Calculations on a neutral Si atom on Ge's site in Ge(001)-(2×1):Cl (1.28 nm² surface cell) with HSE06-D3(BJ)//r²SCAN+rVV10 (remark: r2SCAN+rVV10 missed its lab check) yield a segregation energy from the ninth atomic layer to the sixth atomic layer (negative if favourable) of 0.00 eV.